Simulation summary

With HSEsol, we obtain for Cd₂HgS₂Te (Imm2, orthorhombic) a calculated band-gap energy of 0.81 eV.

With HSE06 hybrid DFT, we obtain for Rb2Ge3Te5 (C2/m) a calculated band-gap energy of 0.29 eV.

Calculations on Ni₂PtAl₃ (P3m1, trigonal) (under biaxial strain of +0.5% in the (10-10) plane) with DFT-LDA yield a calculated band-gap energy of 0.00 eV.

With r²SCAN50, we obtain for Hg₃HfSe₂Br₆ (P2₁/c, monoclinic) (strained +3.38% in shear between [100] and [010]) a calculated band-gap energy of 5.68 eV.

Calculations on Zr₃Ta₅N₆ (C2/m, monoclinic) (cell parameters taken from Ta₅Nb₃N₆) with HSE12+SOC yield a calculated band-gap energy of 0.00 eV.

Calculations on Sc₄AuCu₂Ga (R-3m, rhombohedral) with HSE06 hybrid DFT yield a calculated band-gap energy of 0.00 eV.

Calculations on Ti₃NbC₂N₂ (R3m, rhombohedral) (ε_[11-20] = -4.5%, uniaxial) with r2SCAN meta-GGA yield a calculated band-gap energy of 0.00 eV.

With mBJ, we obtain for Sn4S3Te (Amm2) (+1.6% biaxial strain in the (100) plane) a calculated band-gap energy of 0.19 eV.

With HSE06+D3, we obtain for Mg₂Al₂Se₅ (P-3m1, trigonal) (strained +4.5% in shear between [1-100] and [0001]) a calculated band-gap energy of 2.19 eV.

With GGA-PBEsol, we obtain for Sc₆IrCo₅ (Cmmm, orthorhombic) (ε_[001] = +3%, uniaxial) a calculated band-gap energy of 0.00 eV.

With HSE06 hybrid DFT, we obtain for C15 TiCo₂ (Fd-3m, cubic) a calculated band-gap energy of 0.00 eV.

Calculations on Zr6MnSn2 (P-62m) with HSE06 hybrid DFT yield a calculated band-gap energy of 0.00 eV.

Calculations on MoPd₂Ag (P4/mmm, tetragonal) (under an applied pressure of 16 GPa) with HSE06 hybrid DFT yield a calculated band-gap energy of 0.00 eV.

Calculations on TaPtSi (F-43m) with HSE03 yield a calculated band-gap energy of 0.00 eV.

With r2SCAN meta-GGA, we obtain for CsBe₄P₃ (P4/mmm, tetragonal) a calculated band-gap energy of 1.19 eV.

With HSE06+D3(BJ), we obtain for PtV₂S₆ (C2/m, monoclinic) (ε_[010] = +1%, uniaxial) a calculated band-gap energy of 0.00 eV.